{"formula": "VMoSe₂Te₂", "sg": "P6̄m2", "case": "tantalum replacing vanadium, substituted fraction x = 1/4", "xc": "rev-vdW-DF2", "DOS within ~0.4 eV of EF [states/eV per atom]": 0.522, "spin polarisation in the vicinity of the Fermi level [%]": -16.40, "net magnetic moment of the simulation cell (spin only) [μB]": 3.052, "max. atomic spin moment ms [μB]": 0.913}